{"formula": "cubic Ba2AgSb", "sg": "#225", "xc": "HSE06 hybrid DFT", "electronic permittivity": 20.23, "lowest optical vibration at Γ [cm⁻¹]": 58, "highest vibration at Γ, with the longitudinal shift [cm⁻¹]": 116}
{"formula": "rhombohedral Ca2BN2Cl", "sg": "#166", "xc": "r2SCAN meta-GGA", "electronic permittivity": 3.33, "lowest optical vibration at Γ [cm⁻¹]": 80, "highest vibration at Γ, with the longitudinal shift [cm⁻¹]": 1842}
{"formula": "tetragonal Li6ZnO4", "sg": "#137", "xc": "r2SCAN meta-GGA", "electronic permittivity": 2.97}
{"formula": "cubic PbTiF6", "sg": "#216", "xc": "r2SCAN meta-GGA", "electronic permittivity": 2.71, "lowest optical vibration at Γ [cm⁻¹]": -102, "highest vibration at Γ, with the longitudinal shift [cm⁻¹]": 675}
{"formula": "tetragonal Nd4Ti4O9Se5", "sg": "#123", "xc": "r2SCAN meta-GGA", "electronic permittivity": 7.42, "lowest optical vibration [cm⁻¹]": -76, "highest vibration at Γ, with the longitudinal shift [cm⁻¹]": 1016, "largest principal refractive index": 2.92, "largest principal Born charge of Ti [e]": 9.70}
{"formula": "KAg2SbS4", "sg": "I-42m", "xc": "r2SCAN meta-GGA", "electronic permittivity": 5.92, "lowest optical vibration [cm⁻¹]": 8, "highest vibration at Γ, with the longitudinal shift [cm⁻¹]": 386, "frequency of K in step with its own copies [cm⁻¹]": 108}
{"formula": "tetragonal KB5C", "sg": "#129", "xc": "r2SCAN meta-GGA", "electronic permittivity": 5.74, "lowest optical vibration at Γ [cm⁻¹]": 185, "highest vibration at Γ, with the longitudinal shift [cm⁻¹]": 1259}
{"formula": "monoclinic LaO(IO3)", "sg": "#9", "xc": "r2SCAN meta-GGA", "electronic permittivity": 4.42}